DFT results

C2N2Nb3Ta (I4/mmm, tetragonal), -1% biaxial strain in the (001) plane / vdW-DF-cx / calculated E_gap: 0.00 eV
ordered In0.5Al0.5N (R3m, rhombohedral) / PET-OMat-S (machine-learned potential) (remark: without LO-TO splitting) / highest optical phonon frequency at Γ: 703 cm^-1
Cs2SnBr3I3 (R3m), +2% biaxial strain in the (11-20) plane, other dimensions held / HSE06@PBE / calculated minimum direct band gap: 1.486 eV [experiment: unstrained Cs2SnBr3I3 (cubic, Fm-3m): band gap = 1.43 eV]
LiSiY (P-62m, hexagonal) / GGA-PBEsol (remark: doubtful) / density of states within about 0.2 eV of the Fermi energy: 0.106 states/eV per atom
GeSb2Te7Y2 (P3m1, trigonal) / HSE06@PBE / calculated E_gap: 0.77 eV
GeO6SrTi2 (P4mm, tetragonal) / MACE-MPA-0 (machine-learned potential) (remark: doubtful: it relaxed to a cell whose proportions differ from the given one's by over 8%) / enthalpy of formation: -2.84 eV per atom
CuRh (P-6m2, hexagonal) / DFT-LDA / magnetization M: 0.00 μB per atom
BGa2P3 (Imm2, orthorhombic) / RPBE / calculated E_gap: 0.82 eV
CHf3N4Nb2 (R-3m, rhombohedral) / GGA-PBEsol / enthalpy of formation: -1.50 eV per atom
AlInO3 (Cm, monoclinic) / MACE-MPA-0+D3(BJ) (machine-learned potential) (remark: without LO-TO splitting) / highest optical phonon frequency at Γ: 768 cm^-1
CHf2NZr (R3m, rhombohedral), -0.5% biaxial strain in the (0001) plane / SCAN / calculated E_gap: 0.00 eV
Al2LuO6Sc (Pmma, orthorhombic), at 4 GPa / GGA-PBE / calculated minimum direct band gap: 3.771 eV
Zn4SnSeTe4 (P4mm) / PW91 / cell volume per atom: 28.7 Å³ per atom
ordered W0.5Mo0.5O3 (Cmm2, orthorhombic), -1.5% uniaxial strain along [001] / GGA-PBEsol (remark: doubtful) / hole effective mass m_h* harmonically averaged over directions: 1.746 m0
O5TiW (I4mm, tetragonal) / GGA-PBEsol (remark: doubtful) / hole effective mass m_h* harmonically averaged over directions: 1.411 m0
WS3 (P4/mbm) / PET-OMat-S (machine-learned potential) (remark: doubtful: it relaxed to a cell whose proportions differ from the given one's by over 8%) / cell volume per atom: 40.2 Å³ per atom